Computed values

ωB97M-V//ωB97X-D3(BJ) predicts that the gas-phase dissociative electron attachment e⁻ + nBuSH → nBu + SH⁻ (parent molecule: 1-butanethiol) (remark: not checked against measurements) has a 0 K thermochemical limit for the reaction of 0.89 eV.

r2SCAN-D4//ωB97X-D3(BJ) gives the gas-phase dissociative ionization e⁻ + In(CH2SiMe3)Cl2 → In(CH2SiMe3)Cl⁺ + Cl + 2 e⁻ (remark: not checked against measurements) a 0 K thermochemical limit for the reaction of 10.53 eV.

B2GP-PLYP-D3(BJ)//ωB97X-D3(BJ) gives the gas-phase dissociative electron attachment e⁻ + AsMe2Ph → AsMePh⁻ + CH3 (remark: not checked against measurements) a 0 K thermochemical limit for the reaction of 1.42 eV.

r2SCAN-D4//ωB97X-D3(BJ) predicts that the gas-phase dissociative electron attachment e⁻ + MoO2Cl(NMe2) → MoO2(NMe2) + Cl⁻ (remark: not checked against measurements) has a 0 K thermochemical limit for the reaction of 0.91 eV.

ωB97M-V//ωB97X-D3(BJ) gives the gas-phase ion-pair formation e⁻ + AlH(NEtMe) → Al(NEtMe)⁺ + H⁻ + e⁻ (remark: not checked against measurements; unsure, as CCSD(T) disagrees) a 0 K thermochemical limit for the reaction of 8.47 eV.

CCSD(T)//ωB97X-D3(BJ) gives the gas-phase dissociative ionization e⁻ + Sb(SiH3)2 → Sb(SiH3)⁺ + SiH3 + 2 e⁻ (remark: not checked against measurements) a 0 K thermochemical limit for the reaction of 10.52 eV.

PBE0-D3(BJ)//ωB97X-D3(BJ) gives the gas-phase ion-pair formation e⁻ + HfOCl → HfO⁺ + Cl⁻ + e⁻ (remark: not checked against measurements) a 0 K thermochemical limit for the reaction of 8.63 eV.

ωB97M-V//ωB97X-D3(BJ) gives the gas-phase dissociative ionization e⁻ + Si(NMe2)(OMe) → Si(NMe2) + OCH3⁺ (rearranged) + 2 e⁻ (remark: not checked against measurements) a 0 K thermochemical limit for the reaction of 11.78 eV.

PBE0-D3(BJ)//ωB97X-D3(BJ) gives the gas-phase dissociative electron attachment e⁻ + AlCl(SMe) → Al(SMe) + Cl⁻ (remark: not checked against measurements) a 0 K thermochemical limit for the reaction of -0.08 eV.

ωB97M-V//ωB97X-D3(BJ) gives the gas-phase dissociative electron attachment e⁻ + Si(NH2)(OMe)2 → Si(NH2)(OMe) + OCH3⁻ (remark: not checked against measurements) a 0 K thermochemical limit for the reaction of 1.12 eV.

r2SCAN-D4//ωB97X-D3(BJ) predicts that the gas-phase dissociative electron attachment e⁻ + HfCl2(NEt2) → HfCl2 + NEt2⁻ (remark: not checked against measurements) has a 0 K thermochemical limit for the reaction of 3.52 eV.

B2GP-PLYP-D3(BJ)//ωB97X-D3(BJ) gives the gas-phase dissociative ionization e⁻ + Hf(MeCp)2(OMe) → Hf(MeCp)2⁺ + OCH3 + 2 e⁻ (remark: not checked against measurements) a 0 K thermochemical limit for the reaction of 10.32 eV.

r2SCAN-D4//ωB97X-D3(BJ) predicts that the gas-phase dissociative ionization e⁻ + (SiMe2OMe)2O → CH3OSi(CH3)2OSi(CH3)2OCH2 + H⁺ + 2 e⁻ (parent molecule: 1,3-dimethoxytetramethyldisiloxane) (remark: not checked against measurements) has a 0 K thermochemical limit for the reaction of 17.46 eV.

B2GP-PLYP-D3(BJ)//ωB97X-D3(BJ) predicts that the gas-phase dissociative ionization e⁻ + TaPhF4 → TaPhF3⁺ + F + 2 e⁻ (remark: not checked against measurements) has a 0 K thermochemical limit for the reaction of 12.64 eV.

B2GP-PLYP-D3(BJ)//ωB97X-D3(BJ) gives the gas-phase dissociative electron attachment e⁻ + C6H5I → C6H4I (SMILES Ic1[c]cccc1) + H⁻ (parent molecule: iodobenzene) (remark: not checked against measurements) a 0 K thermochemical limit for the reaction of 4.29 eV.

B2GP-PLYP-D3(BJ)//ωB97X-D3(BJ) predicts that the electron-impact fragmentation of Sn(SH)3 gas into the positive ion Sn(SH)2⁺ and the negative ion SH⁻ (remark: not checked against measurements) has a 0 K thermochemical limit for the reaction of 7.82 eV.